First-principles data

r²SCAN gives the 17 non-hydroxyl O atoms (those within 4 Å of the defect) at an O vacancy holding two H (charge +2; as one H on metal and a hydroxyl; the missing O was bonded to 2 In and 2 Zn; nearest metals In at 1.9 Å, Zn at 2.1 Å, Zn at 2.2 Å, Ga at 3.1 Å and In at 3.2 Å) in amorphous indium gallium zinc oxide with an atomic ratio of In:Ga:Zn = 1:1:4 (remark: not checked against measurements; a learned potential made the glass; without the cell's charged background, about 0.2 eV higher per unit of positive charge) a mean initial-state chemical shift in O 1s binding energy with respect to the same sites in the defect-free host of 0.18 eV.

r²SCAN predicts that the 12 O atoms (those within 4 Å of the defect) at an O vacancy holding one H (charge -1; as H on metal; the missing O was bonded to 2 In and 2 Zn; nearest metals Zn at 1.8 Å, Zn at 1.9 Å, In at 2.1 Å, In at 2.6 Å and Zn at 3.7 Å) in amorphous In-Ga-Zn oxide (In:Ga:Zn = 3:1:1) (remark: not checked against measurements; a learned potential made the glass; it may ionize in a larger cell; metals trap two of the electrons, and in HSE06 such forms are almost never as stable as charge +1; without the cell's charged background, about 0.2 eV higher per unit of positive charge) has a mean initial-state chemical shift in O 1s binding energy with respect to the same sites in the defect-free host of 0.04 eV.

r²SCAN predicts that the 15 O atoms (those within 4 Å of the defect) at an O vacancy holding one H (charge +1; as H on metal; the missing O was bonded to 1 In and 3 Zn; nearest metals In at 1.8 Å, Zn at 2.1 Å, Zn at 2.2 Å, Zn at 2.2 Å and In at 3.3 Å) in a-InZnO (In:Zn = 1:3) (remark: not checked against measurements; a learned potential made the glass; without the cell's charged background, about 0.2 eV higher per unit of positive charge) has a mean initial-state chemical shift in O 1s binding energy with respect to the same sites in the defect-free host of 0.06 eV.

r²SCAN gives the 17 non-hydroxyl O atoms (those within 4 Å of the defect) at an O vacancy holding two H (charge +2; as one H on metal and a hydroxyl; the missing O was bonded to 1 Ga and 2 Zn; nearest metals Ga at 1.7 Å, Zn at 2.1 Å, Zn at 2.1 Å, Zn at 2.9 Å and Zn at 3.8 Å) in a-GaZnO (Ga:Zn = 1:1) (remark: not checked against measurements; a learned potential made the glass; without the cell's charged background, about 0.2 eV higher per unit of positive charge) a mean initial-state chemical shift in O 1s binding energy with respect to the same sites in the defect-free host of 0.31 eV.

r²SCAN predicts that the 13 O atoms (those within 4 Å of the defect) at interstitial H (charge -1; as H on metal; nearest metals In at 1.8 Å, In at 1.9 Å, Zn at 3.0 Å, In at 3.2 Å and Ga at 3.2 Å) in amorphous indium gallium zinc oxide with an atomic ratio of In:Ga:Zn = 3:2:1 (remark: not checked against measurements; a learned potential made the glass; usually not the lowest form at this charge; includes a lasting rearrangement of the glass; without the cell's charged background, about 0.2 eV higher per unit of positive charge) has a mean initial-state chemical shift in O 1s binding energy with respect to the same sites in the defect-free host of -0.06 eV.

r²SCAN gives the 13 O atoms (those within 4 Å of the defect) at interstitial H (charge -1; as H on metal; nearest metals Ga at 1.9 Å, In at 1.9 Å, Ga at 3.0 Å, Ga at 3.2 Å and Ga at 3.3 Å) in amorphous indium gallium zinc oxide with an atomic ratio of In:Ga:Zn = 2:3:1 (remark: not checked against measurements; a learned potential made the glass; usually not the lowest form at this charge; without the cell's charged background, about 0.2 eV higher per unit of positive charge) a mean initial-state chemical shift in O 1s binding energy with respect to the same sites in the defect-free host of -0.22 eV.

r²SCAN gives the 14 non-hydroxyl O atoms (those within 4 Å of the defect) at interstitial H (charge -1; as a hydroxyl; nearest metals Ga at 2.5 Å, Ga at 2.5 Å, Ga at 2.7 Å, Ga at 2.9 Å and Ga at 3.1 Å) in Ga2O3 with an amorphous structure (remark: not checked against measurements; a learned potential made the glass; metals trap two of the electrons; without the cell's charged background, about 0.2 eV higher per unit of positive charge) a mean initial-state chemical shift in O 1s binding energy with respect to the same sites in the defect-free host of 0.04 eV.

r²SCAN predicts that the 13 non-hydroxyl O atoms (those within 4 Å of the defect) at interstitial H (charge +1; as a hydroxyl; nearest metals Ga at 2.4 Å, Ga at 2.5 Å, Ga at 2.5 Å, Ga at 2.6 Å and In at 3.2 Å) in a-InGaO (In:Ga = 1:1) (remark: not checked against measurements; a learned potential made the glass; without the cell's charged background, about 0.2 eV higher per unit of positive charge) has a mean initial-state chemical shift in O 1s binding energy with respect to the same sites in the defect-free host of 0.13 eV.

r²SCAN gives the 13 O atoms (those within 4 Å of the defect) at an O vacancy holding one H (charge +1; as H on metal; the missing O was bonded to 3 Ga; nearest metals Ga at 1.7 Å, Ga at 2.7 Å, Ga at 2.8 Å, Ga at 3.1 Å and Ga at 3.4 Å) in a-GaZnO (Ga:Zn = 5:1) (remark: not checked against measurements; a learned potential made the glass; without the cell's charged background, about 0.2 eV higher per unit of positive charge) a mean initial-state chemical shift in O 1s binding energy with respect to the same sites in the defect-free host of -0.05 eV.

r²SCAN gives the 11 non-hydroxyl O atoms (those within 4 Å of the defect) at interstitial H (charge -1; as a hydroxyl; nearest metals Ga at 2.4 Å, Ga at 2.5 Å, Ga at 2.5 Å, In at 2.9 Å and Ga at 3.2 Å) in a-InGaO (In:Ga = 1:2) (remark: not checked against measurements; a learned potential made the glass; metals trap two of the electrons, and in HSE06 such forms are almost never as stable as charge +1; without the cell's charged background, about 0.2 eV higher per unit of positive charge) a mean initial-state chemical shift in O 1s binding energy with respect to the same sites in the defect-free host of -0.23 eV.

r²SCAN gives the 11 O atoms (those within 4 Å of the defect) at an O vacancy holding one H (charge +1; as H on metal; the missing O was bonded to 1 In and 2 Zn; nearest metals Zn at 1.8 Å, In at 2.1 Å, Zn at 2.4 Å, Zn at 3.4 Å and Zn at 3.5 Å) in a-InZnO (In:Zn = 1:1) (remark: not checked against measurements; a learned potential made the glass; the structure isn't a minimum in HSE06; without the cell's charged background, about 0.2 eV higher per unit of positive charge) a mean initial-state chemical shift in O 1s binding energy with respect to the same sites in the defect-free host of 0.16 eV.

r²SCAN predicts that the 13 O atoms (those within 4 Å of the defect) at an O vacancy holding one H (charge -1; as H on metal; the missing O was bonded to 3 Ga; nearest metals Ga at 1.7 Å, Ga at 1.7 Å, Ga at 1.7 Å, Ga at 3.5 Å and Ga at 3.7 Å) in amorphous indium gallium zinc oxide with an atomic ratio of In:Ga:Zn = 1:4:1 (remark: not checked against measurements; a learned potential made the glass; metals trap two of the electrons, and in HSE06 such forms are almost never as stable as charge +1; without the cell's charged background, about 0.2 eV higher per unit of positive charge) has a mean initial-state chemical shift in O 1s binding energy with respect to the same sites in the defect-free host of -0.16 eV.

r²SCAN gives the 14 O atoms (those within 4 Å of the defect) at an O vacancy holding one H (charge -1; as H on metal; the missing O was bonded to 2 Ga and 1 Zn; nearest metals Ga at 1.8 Å, Ga at 1.9 Å, Ga at 3.1 Å, Ga at 3.1 Å and Zn at 3.3 Å) in a-GaZnO (Ga:Zn = 2:1) (remark: not checked against measurements; a learned potential made the glass; metals trap two of the electrons; without the cell's charged background, about 0.2 eV higher per unit of positive charge) a mean initial-state chemical shift in O 1s binding energy with respect to the same sites in the defect-free host of 0.14 eV.

r²SCAN gives the 12 O atoms (those within 4 Å of the defect) at an O vacancy (charge 0; the missing O was bonded to 1 In and 3 Zn; nearest metals In at 1.8 Å, Zn at 1.9 Å, Zn at 2.1 Å, Zn at 2.7 Å and Zn at 3.7 Å) in amorphous indium gallium zinc oxide with an atomic ratio of In:Ga:Zn = 5:1:6 (remark: not checked against measurements; a learned potential made the glass) a mean initial-state chemical shift in O 1s binding energy with respect to the same sites in the defect-free host of 0.05 eV.

r²SCAN gives the 12 O atoms (those within 4 Å of the defect) at an O vacancy (charge +2; the missing O was bonded to 2 In and 2 Ga; nearest metals Ga at 2.3 Å, Ga at 2.3 Å, In at 2.4 Å, In at 2.4 Å and In at 3.6 Å) in a-InGaO (In:Ga = 2:1) (remark: not checked against measurements; a learned potential made the glass; without the cell's charged background, about 0.2 eV higher per unit of positive charge) a mean initial-state chemical shift in O 1s binding energy with respect to the same sites in the defect-free host of 0.32 eV.

r²SCAN predicts that the 14 non-hydroxyl O atoms (those within 4 Å of the defect) at interstitial H (charge +1; as a hydroxyl; nearest metals Zn at 2.3 Å, Zn at 2.4 Å, Zn at 2.6 Å, Zn at 2.7 Å and Zn at 2.8 Å) in a-InZnO (In:Zn = 1:5) (remark: not checked against measurements; a learned potential made the glass; includes a lasting rearrangement of the glass; without the cell's charged background, about 0.2 eV higher per unit of positive charge) has a mean initial-state chemical shift in O 1s binding energy with respect to the same sites in the defect-free host of 0.03 eV.